Relaxed structures from a DFT study of As on Ga's site next to Be on Ga's site in GaAs (F-43m)

They can include metastable forms and reference structures, such as a clean host or a free molecule. Learned potentials proposed many of the starting structures, and made any amorphous part.

A periodic cell (As129BeGa126, charge +1), relaxed in HSE06:
256
Lattice="-11.3671 11.3671 11.3671 11.3671 -11.3671 11.3671 11.3671 11.3671 -11.3671" pbc="T T T"
Ga 11.365 11.364 -11.364
As 12.782 9.945 -9.938
As 9.944 12.784 -9.941
Ga 11.362 8.518 -8.517
As 12.792 7.103 -7.103
As 9.934 9.948 -7.087
As 7.107 12.775 -7.089
Ga 8.55 8.465 -5.692
Ga 14.204 8.525 -5.671
Ga 8.523 14.203 -5.665
As 12.792 4.261 -4.261
As 4.269 7.101 -4.256
As 15.629 7.102 -4.262
As 7.118 9.956 -4.252
As 7.116 4.252 -4.248
As 9.971 7.103 -4.248
As 12.779 9.94 -4.243
As 9.93 12.76 -4.248
Ga 8.527 5.697 -2.854
Ga 17.047 2.843 -2.842
Ga 11.357 2.854 -2.843
Ga 2.825 5.658 -2.779
Ga 14.204 5.691 -2.836
As 5.716 8.511 -2.809
Ga 11.345 8.557 -2.792
Ga 5.692 14.224 -2.833
Ga 8.583 11.352 -2.73
As 1.423 1.419 -1.419
As 12.78 1.43 -1.422
As 18.47 1.421 -1.423
As 4.277 4.252 -1.409
As 9.937 4.284 -1.413
As 15.627 4.265 -1.422
As 12.781 7.107 -1.417
As 4.272 9.956 -1.407
As 1.435 12.775 -1.417
As 7.113 12.804 -1.412
As 4.264 15.636 -1.42
As 1.421 18.472 -1.422
As 7.204 7.183 -1.321
As 9.874 9.854 -1.313
Ga 11.361 0.007 -0.004
Ga 17.044 0.005 -0.006
Ga 2.837 2.832 0.014
Ga 8.52 2.848 -0.005
Ga 19.886 2.836 0.005
Ga 14.193 2.86 -0.003
Ga -0.017 5.668 0.016
Ga 5.671 5.697 0.002
Ga 11.327 5.736 0.023
Ga 17.045 5.681 0.006
Ga 2.833 8.465 0.025
Ga 14.202 8.529 0.002
Be 8.536 8.588 0.011
Ga 11.342 11.338 -0.01
Ga 2.86 14.203 -0.002
Ga 0.009 17.044 -0.004
Ga 2.838 19.89 0.005
Ga 5.795 11.352 0.058
As 9.829 7.199 1.304
As 7.212 9.854 1.349
As 7.103 -1.422 1.422
As 4.263 1.417 1.426
As 9.942 1.428 1.417
As 15.623 1.431 1.414
As 1.418 4.258 1.429
As 7.112 4.284 1.412
As 12.766 4.285 1.411
As 18.469 4.256 1.429
As -1.426 7.102 1.426
As 4.277 7.103 1.446
As 15.626 7.106 1.42
As 1.438 9.949 1.41
As 12.779 9.945 1.421
As -1.416 12.784 1.419
As 4.277 12.76 1.405
As 1.43 15.621 1.417
As -1.416 18.469 1.416
Ga 5.68 -2.84 2.846
Ga 11.372 -2.834 2.847
Ga 2.839 -0.003 2.849
Ga 8.521 0.007 2.836
Ga 14.193 0.018 2.824
Ga 19.889 -0.007 2.841
Ga 17.041 2.838 2.848
Ga 5.682 2.854 2.832
Ga 11.359 2.859 2.833
Ga 8.548 5.736 2.802
Ga 14.195 5.691 2.836
Ga 0.008 8.518 2.838
Ga 11.312 8.509 2.787
Ga 5.733 8.557 2.82
Ga 8.515 11.339 2.817
Ga -2.839 11.364 2.84
Ga 2.858 11.361 2.848
Ga 0.009 14.202 2.838
Ga 5.693 14.198 2.839
Ga -2.826 17.035 2.825
Ga 2.846 17.047 2.841
Ga -0.004 2.835 2.851
Ga -2.846 5.677 2.851
Ga 2.839 5.676 2.854
As 15.628 -1.415 4.239
As 9.936 4.285 4.241
As 12.759 7.114 4.234
As 7.102 -4.262 4.264
As 12.803 -4.267 4.278
As 4.258 -1.422 4.27
As 9.94 -1.419 4.26
As 1.417 1.416 4.27
As 7.103 1.43 4.255
As 12.78 1.431 4.255
As -1.425 4.254 4.272
As 4.264 4.261 4.267
As 15.625 4.271 4.258
As -4.264 7.105 4.263
As 1.422 7.102 4.266
As 7.108 7.107 4.256
As -1.413 9.945 4.257
As 4.281 9.94 4.254
As 9.946 9.945 4.254
As -4.261 12.786 4.265
As 1.428 12.783 4.259
As 7.113 12.774 4.251
As -1.413 15.625 4.26
As 4.265 15.621 4.256
Ga 11.362 -5.681 5.689
Ga 8.518 -2.838 5.683
Ga 14.193 -2.784 5.668
Ga 0.006 -0.006 5.7
Ga 5.681 0.006 5.68
Ga 11.349 0.018 5.668
Ga 16.999 0.017 5.67
Ga 2.841 2.839 5.688
Ga 8.522 2.86 5.668
Ga 14.195 2.861 5.67
Ga -0.001 5.68 5.688
Ga 5.689 5.691 5.679
Ga 11.361 5.691 5.67
Ga -2.838 8.523 5.68
Ga 2.854 8.525 5.679
Ga 8.527 8.529 5.677
Ga 14.19 8.523 5.665
Ga 0.007 11.364 5.681
Ga 5.688 11.369 5.682
Ga 11.364 11.362 5.678
Ga -2.828 14.199 5.679
Ga 2.845 14.206 5.683
Ga 8.525 14.202 5.678
Ga -5.621 17.025 5.667
Ga 0.012 17.043 5.681
Ga 5.682 17.047 5.682
As 12.802 -7.093 7.103
As 9.938 -4.264 7.104
As 7.1 -1.418 7.103
As 12.764 -1.415 7.102
As 4.261 1.42 7.107
As 9.939 1.431 7.098
As 15.628 1.447 7.102
As -4.262 4.269 7.106
As 1.414 4.254 7.107
As 7.104 4.265 7.102
As 12.783 4.271 7.1
As -1.419 7.105 7.105
As 4.264 7.102 7.104
As 9.945 7.106 7.101
As 15.62 7.109 7.095
As -4.261 9.943 7.102
As 1.428 9.945 7.1
As 7.108 9.948 7.103
As 12.785 9.945 7.101
As -7.104 12.781 7.105
As -1.416 12.784 7.105
As 4.265 12.787 7.103
As 7.104 15.624 7.1
Ga 11.37 -8.524 8.531
Ga 8.516 -5.689 8.527
Ga 5.68 -2.84 8.528
Ga 11.345 -2.843 8.527
Ga 2.84 0.002 8.53
Ga 8.519 0.005 8.519
Ga 14.195 0.017 8.473
Ga -0.003 2.831 8.535
Ga 5.683 2.843 8.522
Ga 11.373 2.838 8.516
Ga -2.838 5.688 8.53
Ga 2.84 5.68 8.524
Ga 8.531 5.681 8.52
Ga 14.208 5.688 8.521
Ga -5.688 8.524 8.521
Ga 0.004 8.527 8.522
Ga 5.685 8.527 8.522
Ga 11.366 8.524 8.522
Ga -2.842 11.362 8.523
Ga 2.838 11.374 8.523
Ga 8.527 11.37 8.524
Ga -5.683 14.191 8.526
As 9.941 -7.109 9.947
As 7.1 -4.266 9.948
As 4.261 -1.419 9.95
As 9.938 -1.419 9.946
As 7.102 1.421 9.945
As -1.417 4.265 9.949
As 4.258 4.257 9.946
As 9.953 4.256 9.944
As -4.262 7.108 9.947
As 1.422 7.105 9.944
As 7.106 7.101 9.942
As -7.107 9.943 9.948
As -1.42 9.945 9.945
As 4.261 9.949 9.942
As 9.947 9.947 9.945
As -4.261 12.783 9.948
As 12.766 -4.266 9.953
As 1.409 1.407 9.955
Ga 8.518 -2.846 11.369
Ga 5.682 0.002 11.369
Ga 11.366 -0.007 11.364
Ga 2.836 2.835 11.367
Ga 8.53 2.836 11.362
Ga -2.824 2.851 11.385
Ga -5.679 5.688 11.371
Ga 0.005 5.687 11.37
Ga 5.685 5.678 11.358
Ga -2.839 8.527 11.371
Ga 2.841 8.529 11.36
Ga 8.527 8.521 11.36
Ga -5.686 11.362 11.368
As 7.102 -1.42 12.789
As -1.416 1.414 12.793
As 4.26 1.424 12.795
As -4.26 4.265 12.792
As 1.423 4.263 12.792
As 7.105 4.258 12.783
As -7.104 7.105 12.79
As -1.414 7.105 12.795
As 4.262 7.103 12.78
As 1.418 9.948 12.783
As 7.104 9.948 12.78
Ga 5.68 -2.843 14.208
Ga 2.836 -0.005 14.206
Ga 0 2.839 14.209
Ga 5.689 2.843 14.212
Ga -2.84 5.687 14.214
Ga 2.847 5.686 14.204
Ga 5.685 8.524 14.187
As 4.259 -1.422 15.627
As 1.422 1.422 15.631
As -1.417 4.263 15.632
As 4.261 4.274 15.644
As 7.111 7.101 15.608
Ga 5.684 -0.008 17.048
Ga 5.679 -5.679 17.05
Ga 2.845 2.833 17.054
As -1.414 1.424 18.469
Ga 2.839 -0.008 19.893

A periodic cell (As129BeGa126, net moment 1 μB), relaxed in HSE06:
256
Lattice="-11.3671 11.3671 11.3671 11.3671 -11.3671 11.3671 11.3671 11.3671 -11.3671" pbc="T T T"
Ga 8.503 11.346 -8.504
As 12.79 7.107 -7.11
As 9.946 9.946 -7.096
As 7.099 12.793 -7.1
Ga 8.519 8.516 -5.678
Ga 5.678 11.364 -5.679
As 12.787 4.264 -4.266
As 4.261 7.099 -4.262
As 9.94 7.097 -4.26
As 7.103 9.945 -4.261
As 4.26 12.788 -4.261
Ga 2.853 17.05 -2.854
Ga 17.045 2.848 -2.85
Ga 2.84 5.674 -2.841
Ga 8.512 5.669 -2.844
Ga 14.206 5.686 -2.845
Ga 5.681 8.52 -2.841
Ga 11.363 8.521 -2.841
Ga 2.84 11.365 -2.84
Ga 8.525 11.364 -2.84
Ga 5.685 14.208 -2.842
As 12.786 1.422 -1.422
As 18.464 1.423 -1.423
As 4.262 4.25 -1.428
As 9.944 4.26 -1.422
As 15.628 4.265 -1.422
As 1.422 7.104 -1.423
As 7.102 7.1 -1.421
As 12.787 7.104 -1.421
As 4.264 9.945 -1.42
As 9.946 9.945 -1.42
As 1.419 12.787 -1.42
As 7.106 12.787 -1.421
As 4.265 15.63 -1.423
As 1.429 18.466 -1.43
Ga 17.041 0.002 -0.002
Ga 2.837 2.817 -0.018
Ga 8.518 2.834 -0.008
Ga 14.205 2.846 -0.001
Ga 0.001 5.687 -0.001
Ga 5.678 5.675 -0.005
Ga 11.364 5.682 -0.002
Ga 2.842 8.525 0
Ga 8.525 8.522 0
Ga -0.004 11.368 0.003
Ga 5.687 11.365 0.002
Ga 2.845 14.208 -0.004
Ga 0.01 17.046 -0.01
As 18.463 -1.421 1.421
As 4.276 1.419 1.404
As 9.944 1.421 1.417
As 15.626 1.422 1.42
As 1.428 4.256 1.404
As 7.106 4.262 1.417
As 12.788 4.268 1.424
As -1.42 7.106 1.419
As 4.265 7.104 1.418
As 9.948 7.105 1.421
As 1.421 9.947 1.42
As 7.111 9.946 1.425
As -1.427 12.786 1.426
As 4.264 12.787 1.42
As 1.422 15.628 1.418
As -1.419 18.458 1.419
As -1.47 1.475 1.468
Ga 2.863 0.032 2.844
Ga 8.518 -0.002 2.829
Ga 14.206 -0.003 2.841
Ga 5.687 2.842 2.836
Ga 11.366 2.841 2.838
Ga 17.045 2.844 2.841
Ga -2.843 5.692 2.842
Ga 2.846 5.68 2.836
Ga 8.526 5.683 2.839
Ga 14.206 5.693 2.849
Ga 0 8.528 2.843
Ga 5.687 8.525 2.841
Ga 11.369 8.524 2.845
Ga 2.843 11.368 2.841
Ga 8.537 11.365 2.849
Ga -0.002 14.208 2.841
Ga 5.685 14.21 2.839
Ga -2.847 17.042 2.846
Ga 2.843 17.059 2.826
Ga -0.023 19.88 2.848
Ga 0.025 2.87 2.861
Ga -2.854 11.369 2.853
As 4.262 -1.422 4.255
As 9.942 -1.421 4.256
As 15.628 -1.423 4.263
As 1.423 1.423 4.269
As 7.106 1.421 4.259
As 12.787 1.42 4.26
As -1.424 4.27 4.267
As 4.267 4.263 4.26
As 9.948 4.264 4.261
As 15.629 4.265 4.263
As -4.264 7.108 4.263
As 1.423 7.102 4.258
As 7.109 7.107 4.263
As 12.795 7.119 4.275
As -1.423 9.946 4.263
As 4.265 9.946 4.262
As 9.964 9.952 4.274
As -4.281 12.781 4.28
As 1.421 12.788 4.261
As 7.107 12.788 4.261
As -1.423 15.625 4.264
As 4.262 15.636 4.254
As -4.266 18.465 4.265
Ga 2.842 -2.838 5.682
Ga 8.526 -2.842 5.68
Ga 14.208 -2.847 5.685
Ga 0.002 0.002 5.692
Ga 5.685 0.002 5.68
Ga 11.364 -0.002 5.679
Ga -2.841 2.844 5.688
Ga 2.849 2.848 5.688
Ga 8.528 2.843 5.681
Ga 14.208 2.841 5.681
Ga -5.687 5.69 5.686
Ga 0.001 5.692 5.689
Ga 5.688 5.686 5.682
Ga 11.372 5.688 5.678
Ga -2.849 8.533 5.688
Ga 2.843 8.525 5.681
Ga 8.537 8.528 5.678
Ga -5.727 11.39 5.726
Ga -0.003 11.369 5.683
Ga 5.686 11.37 5.682
Ga -2.852 14.205 5.685
Ga 2.841 14.213 5.677
Ga -5.687 17.037 5.686
Ga -0.004 17.05 5.681
As 4.263 -4.262 7.101
As 9.948 -4.263 7.101
As 1.421 -1.422 7.107
As 7.104 -1.421 7.101
As 12.787 -1.422 7.102
As -1.421 1.422 7.107
As 4.266 1.423 7.105
As 9.947 1.42 7.102
As -4.264 4.266 7.104
As 1.422 4.265 7.105
As 7.112 4.269 7.105
As 12.789 4.263 7.101
As -7.102 7.114 7.101
As -1.424 7.11 7.106
As 4.265 7.106 7.104
As 9.962 7.119 7.106
As -4.272 9.949 7.103
As 1.42 9.945 7.102
As 7.111 9.945 7.105
As -1.424 12.787 7.104
As 4.261 12.79 7.1
As -4.281 15.61 7.111
As -7.202 12.692 7.202
Ga 8.53 -5.687 8.52
Ga 5.685 -2.842 8.524
Ga 11.367 -2.842 8.525
Ga 2.844 0.002 8.527
Ga 8.525 0.001 8.523
Ga 0 2.846 8.529
Ga 5.69 2.846 8.525
Ga 11.37 2.841 8.521
Ga -2.849 5.693 8.527
Ga 2.844 5.686 8.527
Ga 8.54 5.692 8.523
Ga -0.002 8.528 8.527
Ga 5.684 8.529 8.525
Ga 11.455 8.539 8.464
Ga -5.714 8.56 8.54
Be -8.501 11.327 8.5
Ga -2.851 11.366 8.523
Ga 2.839 11.369 8.523
Ga 8.522 11.4 8.503
Ga -5.725 14.16 8.498
Ga -0.004 14.208 8.522
As -7.183 10.038 9.839
As -9.798 12.727 9.796
As 9.962 -7.111 9.938
As 7.108 -4.266 9.944
As 4.264 -1.422 9.946
As 9.946 -1.421 9.945
As 1.421 1.422 9.947
As 7.105 1.421 9.946
As -1.425 4.268 9.945
As 4.265 4.264 9.946
As 9.948 4.261 9.944
As -4.276 7.119 9.939
As 1.42 7.104 9.946
As 7.109 7.108 9.943
As -1.424 9.948 9.945
As 4.259 9.945 9.945
As 9.934 9.901 9.894
As -4.272 12.786 9.941
Ga 8.504 -8.496 11.341
Ga -8.464 8.539 11.279
Ga -5.714 11.337 11.317
As -11.33 11.388 11.33
Ga 5.677 -5.675 11.365
Ga 2.839 -2.839 11.368
Ga 8.524 -2.839 11.367
Ga 0.002 -0.001 11.369
Ga 5.683 0.001 11.369
Ga -2.839 2.841 11.368
Ga 2.845 2.841 11.37
Ga 8.526 2.841 11.368
Ga -5.678 5.687 11.361
Ga 0.001 5.682 11.369
Ga 5.686 5.683 11.37
Ga -2.846 8.524 11.364
Ga 2.84 8.521 11.371
Ga 8.518 8.514 11.39
Ga -0.003 11.366 11.365
As 7.099 -7.096 12.791
As 4.26 -4.257 12.79
As 1.421 -1.419 12.79
As 7.103 -1.421 12.789
As -1.418 1.421 12.789
As 4.263 1.419 12.791
As -4.262 4.264 12.786
As 1.421 4.26 12.79
As 7.102 4.258 12.79
As -7.106 7.118 12.772
As -1.422 7.105 12.785
As 4.26 7.097 12.793
As -9.894 9.899 12.8
As 1.42 9.945 12.787
As -4.275 9.952 12.769
Ga 5.678 -2.834 14.215
Ga 2.843 -0.002 14.218
Ga 0.007 2.834 14.215
Ga 5.682 2.838 14.218
Ga -2.839 5.683 14.207
Ga 2.843 5.669 14.221
Ga -5.679 8.528 14.196
Ga 0 8.522 14.209
Ga 5.677 8.516 14.214
As 4.263 -1.418 15.638
As 1.425 1.419 15.639
As 4.256 4.243 15.647
As -1.418 4.262 15.627
As -4.264 7.106 15.624
As 1.42 7.1 15.631
Ga -2.837 2.842 17.047
Ga -5.683 5.686 17.045
Ga 2.826 -2.807 17.08
Ga 0.049 -0.03 17.08
Ga 2.868 2.793 17.091
Ga 0.004 5.675 17.055
As 1.527 -1.329 18.549
As -1.405 1.42 18.457
As 1.427 4.25 18.471
As -4.261 4.263 18.467
Ga 0.017 2.818 19.896

A periodic cell (As129BeGa126, charge -1), relaxed in HSE06:
256
Lattice="-11.3671 11.3671 11.3671 11.3671 -11.3671 11.3671 11.3671 11.3671 -11.3671" pbc="T T T"
As 12.792 7.079 -7.08
As 9.949 9.946 -7.11
Ga 11.371 5.665 -5.666
Ga 8.526 8.527 -5.687
Ga 11.365 11.366 -5.684
Ga 8.522 14.209 -5.685
As 12.791 4.249 -4.251
As 7.104 4.264 -4.264
As 9.946 7.103 -4.263
As 7.102 9.945 -4.263
Ga 11.369 2.834 -2.833
Ga 8.525 5.685 -2.841
Ga 14.218 5.672 -2.836
Ga 5.68 8.523 -2.843
Ga 11.368 8.523 -2.841
Ga 2.837 11.368 -2.838
Ga 8.524 11.367 -2.842
Ga 5.678 14.212 -2.84
As 7.103 1.423 -1.42
As 12.793 1.416 -1.418
As 15.643 4.248 -1.426
As 4.267 4.269 -1.422
As 9.945 4.263 -1.419
As 7.107 7.109 -1.42
As 12.791 7.101 -1.421
As 4.261 9.946 -1.42
As 9.948 9.948 -1.421
As 1.418 12.791 -1.418
As 7.103 12.789 -1.421
As 4.257 15.636 -1.421
Ga 19.828 2.83 -0.064
Ga 11.369 0.002 0
Ga 2.843 2.848 -0.004
Ga 8.523 2.846 0.004
Ga 14.215 2.843 0
Ga 5.686 5.689 0
Ga 11.366 5.686 0.003
Ga 17.037 5.688 0
Ga 2.84 8.523 0
Ga 8.525 8.53 0.003
Ga 0.004 11.367 0.004
Ga 5.684 11.366 0.003
Ga 2.843 14.211 0.002
Ga 0 17.059 0
Ga 2.867 19.859 0.009
As 7.104 -1.422 1.422
As 12.792 -1.418 1.416
As 4.257 1.417 1.42
As 9.945 1.421 1.42
As 15.645 1.417 1.404
As 1.416 4.263 1.416
As 7.104 4.269 1.427
As 12.789 4.263 1.42
As 18.459 4.262 1.405
As 4.263 7.105 1.423
As 9.945 7.108 1.424
As 1.424 9.946 1.424
As 7.104 9.947 1.425
As 12.783 9.949 1.425
As -1.419 12.791 1.419
As 4.263 12.789 1.423
As 1.42 15.633 1.421
As 7.115 15.616 1.425
As 21.224 1.495 1.455
As 1.506 21.219 1.507
Ga 5.688 -2.848 2.846
Ga 11.369 -2.836 2.835
Ga 8.524 0.002 2.842
Ga 14.219 0.004 2.831
Ga 19.87 -0.008 2.845
Ga -0.005 2.848 2.843
Ga 5.679 2.842 2.84
Ga 11.366 2.844 2.841
Ga 17.048 2.843 2.834
Ga 2.839 5.682 2.84
Ga 14.204 5.688 2.844
Ga 0 8.523 2.841
Ga 5.682 8.526 2.85
Ga -2.839 11.368 2.838
Ga 2.849 11.364 2.849
Ga 0.002 14.211 2.843
Ga 2.847 17.043 2.848
Ga 2.866 -0.013 2.866
Ga 8.521 5.696 2.854
Ga 11.358 8.534 2.852
Ga 8.524 11.367 2.855
Ga 5.692 14.199 2.851
Ga 0.009 19.859 2.868
As 7.109 -4.268 4.267
As 12.787 -4.256 4.255
As 18.471 -4.259 4.258
As 4.285 -1.426 4.285
As 9.946 -1.419 4.262
As 15.631 -1.42 4.26
As 1.419 1.417 4.258
As 7.103 1.423 4.264
As 12.792 1.422 4.257
As 18.461 1.422 4.269
As -1.422 4.268 4.268
As 4.262 4.265 4.263
As 9.946 4.264 4.261
As 15.628 4.263 4.261
As 1.422 7.105 4.264
As 7.109 7.123 4.28
As 12.784 7.107 4.264
As -1.421 9.946 4.262
As 9.942 9.948 4.276
As 4.272 9.952 4.273
As 1.422 12.789 4.264
As 7.104 12.784 4.274
As -1.422 15.636 4.258
As 4.266 15.623 4.267
Ga 17.05 -5.682 5.68
Ga 2.846 -2.848 5.689
Ga 8.529 -2.843 5.686
Ga 14.209 -2.84 5.679
Ga 5.698 -0.002 5.699
Ga 11.369 0.003 5.681
Ga 17.043 0.003 5.689
Ga 2.84 2.842 5.68
Ga 8.524 2.847 5.684
Ga 14.206 2.846 5.685
Ga -0.001 5.689 5.687
Ga 5.683 5.693 5.684
Ga 11.358 5.69 5.686
Ga 17.046 5.686 5.683
Ga -2.844 8.523 5.681
Ga 2.849 8.526 5.683
Ga 14.198 8.533 5.689
Ga 8.497 8.571 5.728
Ga 5.717 11.339 5.718
Ga 0.002 11.366 5.684
Ga 11.319 11.397 5.722
Ga -2.841 14.212 5.679
Ga 2.85 14.199 5.692
Ga 8.546 14.169 5.719
Ga 5.69 17.041 5.691
As 4.266 -4.268 7.109
As 9.946 -4.265 7.103
As 15.624 -4.266 7.104
As 1.421 -1.422 7.104
As 7.115 -1.422 7.116
As 12.787 -1.42 7.103
As -1.421 1.423 7.104
As 4.263 1.423 7.104
As 9.947 1.423 7.104
As 15.623 1.422 7.109
As -4.265 4.264 7.105
As 1.426 4.269 7.104
As 7.104 4.268 7.105
As 12.785 4.268 7.105
As -1.421 7.109 7.107
As 4.279 7.123 7.11
As 9.943 7.112 7.1
As -4.264 9.945 7.103
As 1.424 9.948 7.104
As 12.771 9.951 7.101
As -1.421 12.789 7.103
As 4.273 12.784 7.104
As 7.104 15.617 7.105
As 7.187 10.044 7.188
As 9.842 12.697 7.189
Ga 8.52 -5.69 8.52
Ga 14.197 -5.694 8.521
Ga 5.685 -2.843 8.529
Ga 11.366 -2.844 8.523
Ga 2.842 0.002 8.525
Ga 8.532 0.002 8.533
Ga 0.003 2.846 8.523
Ga 5.683 2.847 8.524
Ga 11.365 2.847 8.527
Ga -2.842 5.685 8.525
Ga 2.853 5.696 8.521
Ga 8.524 5.698 8.525
Ga 14.196 5.698 8.53
Ga -5.687 8.527 8.527
Ga 0.003 8.53 8.526
Ga 5.728 8.571 8.498
Ga 11.325 8.562 8.539
Ga -2.843 11.367 8.524
Ga 2.854 11.367 8.524
Be 8.491 11.387 8.492
Ga -5.686 14.209 8.523
Ga 5.718 14.169 8.546
As 9.768 10.002 9.768
As 7.188 12.697 9.843
As 9.939 -7.11 9.939
As 7.102 -4.265 9.947
As 12.786 -4.265 9.945
As 4.261 -1.419 9.947
As 1.419 1.421 9.946
As 7.103 1.423 9.948
As -1.42 4.263 9.946
As 4.261 4.264 9.947
As 9.945 4.269 9.945
As -4.264 7.103 9.947
As 1.424 7.108 9.946
As 7.1 7.112 9.944
As 12.771 7.126 9.945
As -7.111 9.946 9.949
As -1.422 9.948 9.948
As 4.275 9.948 9.942
As 9.951 -1.422 9.952
Ga 8.539 8.562 11.326
As 11.33 11.346 11.331
Ga 5.721 11.397 11.32
Ga 11.357 -5.689 11.357
Ga 2.835 -2.836 11.37
Ga 8.522 -2.844 11.366
Ga -0.001 0.002 11.37
Ga 5.68 0.003 11.37
Ga -2.834 2.834 11.37
Ga 2.84 2.844 11.367
Ga 8.526 2.847 11.366
Ga -5.667 5.665 11.371
Ga 0.003 5.686 11.366
Ga 5.686 5.69 11.358
Ga -2.842 8.523 11.369
Ga 2.852 8.534 11.358
Ga -5.685 11.366 11.366
As 4.254 -4.256 12.788
As 9.945 -4.265 12.787
As 7.103 -1.42 12.788
As -1.418 1.416 12.794
As 4.257 1.422 12.793
As 1.419 4.263 12.789
As 7.104 4.268 12.786
As -7.081 7.079 12.793
As -1.422 7.101 12.792
As 4.264 7.107 12.784
As 9.944 7.126 12.771
As 7.1 9.951 12.771
Ga 8.52 -5.694 14.197
Ga 5.679 -2.84 14.209
Ga 2.83 0.004 14.22
Ga 0 2.843 14.216
Ga 5.684 2.846 14.206
Ga -2.836 5.672 14.219
Ga 2.843 5.688 14.204
Ga 8.529 5.698 14.196
Ga 5.688 8.533 14.198
As 7.103 -4.266 15.624
As 4.259 -1.42 15.631
As 1.404 1.417 15.645
As 7.108 1.422 15.624
As -1.426 4.248 15.644
As 4.26 4.263 15.628
Ga 5.688 0.003 17.043
Ga 2.833 2.843 17.048
Ga 0 5.688 17.037
As 4.258 -4.259 18.471
As 4.269 1.422 18.461
As 1.404 4.262 18.46
Ga -0.065 2.829 19.828
Ga 2.844 -0.008 19.871
As 1.454 1.495 21.225
